Computed values

## Cd2Mg2S3Se (space group P4/mmm)
PBEsol results
volume: 19.4 Å³/atom

## Al5CuNiPt (space group P4mm)
PBEsol results
volume: 13.9 Å³/atom

## Ag3Cd3Mg2 (space group P-6m2)
r2SCAN results
volume: 18.9 Å³/atom

## AuTiTl2 (space group P4/mmm)
LDA results
volume: 19.4 Å³/atom

## CrMoO6 (space group P4/mmm), at 2.5 GPa
MACE-MPA-0 (machine-learned potential) results
volume: 13.4 Å³/atom

## ordered ZnSe0.2Te0.8 (space group I-4)
WC results
volume: 27.5 Å³/atom

## Cd2S2Te3Zn3 (space group Cm)
PBEsol results
volume: 26.4 Å³/atom

## As4CaIr4La (space group P4/mmm), (001)-plane biaxial strain: +1.5%
PBEsol results
volume: 19.0 Å³/atom

## AsCs2PSr2 (space group P4mm)
LDA results
volume: 36.9 Å³/atom

## CdSSeZn (space group P63mc), (10-10)-plane biaxial strain: -1%
PBEsol results
volume: 23.2 Å³/atom

## InLa2Pd2 (space group P4/mbm)
PBEsol results
volume: 23.9 Å³/atom

## GeS2Sn4Te3 (space group I4/mmm)
r2SCAN results
volume: 28.2 Å³/atom